{"compound": "NaCl-type indium(II) selenide", "system": "substitutional gadolinium impurity at the indium site, 1/16 substitution", "method": "PBEsol+SOC", "electronic DOS in a window of about ±0.4 eV centered on the Fermi energy [states/eV per atom]": 0.502, "net magnetic moment of the simulation cell (spin only) [μ_B]": 6.925, "highest spin magnetic moment among all atomic sites [μ_B]": 6.676, "maximum absolute m_orb over all atomic sites [μ_B]": 0.144}